Within DFT (PBEsol), KH2PO3S (Cm) (+1% biaxial strain in the (100) plane) (remark: without LO-TO splitting) is found to have a top zone-centre optical mode of 2288 cm^-1. Within PET-OMat-S (machine-learned potential), La4MgOS6 (#186) (lattice parameters set to La4MnOS6 values) (remark: without LO-TO splitting) is found to have a top zone-centre optical mode of 363 cm^-1. Within PET-MAD-S 1.6 (machine-learned potential), AlWN2 (R-3m) (remark: without LO-TO splitting) is found to have a top zone-centre optical mode of 797 cm^-1. Cu2SSe (#156) was studied in SevenNet-0 (machine-learned potential) (remark: without LO-TO splitting), where its top zone-centre optical mode equals 427 cm^-1.